Simulation summary

the 180° domain wall on (21-30) in wurtzite AgI, an IDB* with a kink every 2½ cells, whose step moves those kinks, at +3% biaxial strain across the polar axis / r2SCAN+rVV10 / mean bond length of Ag (inside a domain) 2.846 Å / mean bond length of Ag (at the wall) 2.864 Å / mean bond length of Ag (at the moving wall's transition state) 2.856 Å
perovskite compound AgTaO$_{3}$, space group R-3c, zero stress / r2SCAN+rVV10 (remark: not checked against measurements) / mean bond length of Ag 2.627 Å / shortest bond of Ag 2.417 Å / effective coordination number of Ag 8.7 / largest displacement of Ag from its ideal site 0.00 Å / mean bond length of Ta 1.987 Å / shortest bond of Ta 1.987 Å